First-principles data

At the HSE06 level, MgZrRh (P4/nmm) (remark: doubtful: it includes the strain energy of another functional's geometry) shows an E_form of -0.65 eV/atom.
According to r2SCAN+D3(BJ), ZnAlCl4 (P-1) has an E_form of -1.54 eV/atom.
According to r2SCAN, MgAlSiN3 (P21) has an E_form of -1.46 eV/atom.
According to mBEEF, Ti3TaN2 (Imm2) (remark: doubtful: it includes the strain energy of another functional's geometry) has an E_form of -1.21 eV/atom.